Computed values

compound & symmetry & case & functional & Cl–Si nearest-neighbour bond length for charge -3 [angstrom] & displacement of Cl from the lattice site in charge state -3 [angstrom] \\
\hline
Si₂ON₂ & Cmc2₁, orthorhombic & Cl-on-N substitution (Cl_N) & DD-RSH-CAM & 2.53 & 2.31 \\